Computed values

Calculations on Cu2HgGeTeSe3 in Cm with HSE06 with spin–orbit coupling yield a m_e* of 0.07 m_0.

Calculations on trigonal HgGeWO6 in No. 149 with r²SCAN yield a m_e* of 0.63 m_0.

Calculations on BiFe2Si2O9 in P1 with r2SCAN+U+rVV10 yield a m_e* of 8.50 m_0.

Calculations on cubic Rb3(SeO4)F in No. 215 with r²SCAN yield a m_e* of 0.56 m_0.

Calculations on triclinic NiRh2F12 in No. 2 with r2SCAN+U+rVV10 yield a m_e* of 38.00 m_0.

With r2SCAN+rVV10, we obtain for triclinic C24H28N4O14 in No. 1 a m_e* of 6.90 m_0.

With r2SCAN+rVV10, we obtain for tetragonal Na2TlSbS4 in No. 114 a m_e* of 1.60 m_0.

Calculations on monoclinic V2OF7 in No. 8 with r2SCAN+U+rVV10 yield a m_e* of 10.00 m_0.

With r2SCAN+rVV10, we obtain for RbScTe2 in P63/mmc a m_e* of 0.69 m_0.

Calculations on monoclinic Li2ReH9 in No. 8 with r²SCAN yield a m_e* of 2.30 m_0.

With r2SCAN+U+rVV10, we obtain for tetragonal CsMnIn2Cl5 in No. 140 a m_e* of 0.78 m_0.

With r²SCAN, we obtain for RbCuF5 in P4/mmm a m_e* of 0.81 m_0.

Calculations on RaSrBiI in R3m with r2SCAN+rVV10 yield a m_e* of 0.41 m_0.

With r2SCAN+rVV10, we obtain for monoclinic In2Se2S in No. 12 a m_e* of 0.17 m_0.

With r2SCAN+U, we obtain for cubic TlUO3 in No. 221 a m_e* of 2.20 m_0.

Calculations on Li2SnSiS4 in Cm with r²SCAN yield a m_e* of 0.69 m_0.

With r²SCAN, we obtain for cubic Sr2PdTiO6 in No. 225 a m_e* of 0.38 m_0.

Calculations on Rb2SnW3O12 in C2 with r²SCAN yield a m_e* of 3.80 m_0.

With r2SCAN+rVV10, we obtain for Li2In2GeSe6 in Cc a m_e* of 0.35 m_0.

With r2SCAN+U, we obtain for Mg9V10O24 in P-1 a m_e* of 5.60 m_0.

Calculations on monoclinic Sr2Sn(OH)8 in No. 14 with r2SCAN+rVV10 yield a m_e* of 0.45 m_0.

Calculations on monoclinic Li2MnHfS4 in No. 10 with r²SCAN yield a m_e* of 0.54 m_0.

Calculations on rhombohedral RbBiCu2Cl6 in No. 148 with r2SCAN+rVV10 yield a m_e* of 0.85 m_0.

Calculations on triclinic C7H12Cl3NO4 in No. 2 with r2SCAN+rVV10 yield a m_e* of 5.90 m_0.

Calculations on monoclinic Ca2YWO6 in No. 12 with r2SCAN+U yield a m_e* of 1.20 m_0.

With r²SCAN, we obtain for K2GeF6 in P-3m1 a m_e* of 0.67 m_0.

Calculations on cubic LiTl2AsF6 in No. 225 with r²SCAN yield a m_e* of 1.30 m_0.

Calculations on orthorhombic AlTi2V2S8 in No. 44 with r²SCAN yield a m_e* of 0.87 m_0.

With r²SCAN, we obtain for tetragonal KCe2CuS5 in No. 140 a m_e* of 17.00 m_0.

With r2SCAN+U, we obtain for monoclinic Rb2KUCl8 in No. 10 a m_e* of 44.00 m_0.

With r2SCAN+rVV10, we obtain for orthorhombic C2H7N7O3 in No. 43 a m_e* of 5.70 m_0.

With r²SCAN, we obtain for cubic NaSrFeH6 in No. 216 a m_e* of 3.90 m_0.